First-principles data

## Mn3CoFe6Ni6 [I4mm], +3% uniaxial strain along [001]
MACE-MPA-0 (machine-learned potential) results
volume: 11.7 Å³ per atom

## VTaSiC$_{3}$ [P3m1, no. 156], ε_[1$\bar{1}$00] = +0.5%, uniaxial
PBEsol results
density of states within about 0.2 eV of the Fermi level: 0.460 states/eV per atom
energy relative to the unstrained cell: 0.235 meV/atom
uniaxial stress, positive in tension: 1.412 GPa

## Zr$_{4}$SnC$_{2}$Sb [P$\bar{6}$m2, no. 187], at a pressure of 6 GPa
r2SCAN results
volume: 17.4 Å³ per atom

## SiNi$_{3}$Ge$_{2}$ [P3m1, no. 156]
PBEsol results
formation energy: -0.22 eV per atom

## Ni11Si5 [Pm-3m]
MS-PBEl results
calculated band gap: 0.00 eV

## MgTi$_{3}$Ru$_{4}$ [R$\bar{3}$m, no. 166], (0001) in-plane biaxial strain of +1%
SCAN+rVV10 results
density of states within about 0.2 eV of the Fermi level: 0.649 states/eV per atom

## Ba$_{2}$Au$_{6}$Tl$_{5}$In [Pm, no. 6]
r2SCAN results
lattice constant a: 8.184 Å
lattice constant b: 4.730 Å
lattice constant c: 9.438 Å
density: 11.79 g/cm³
mean distance to the nearest neighbour: 2.942 Å
β of the conventional cell: 90.53 °

## Ni$_{3}$Cu$_{7}$ [C2/m, no. 12], (010) in-plane biaxial strain of +1%
r2SCAN results
density of states within about 0.2 eV of the Fermi level: 0.566 states/eV per atom
energy relative to the unstrained cell: 1.102 meV/atom
mean in-plane stress, positive in tension: 1.556 GPa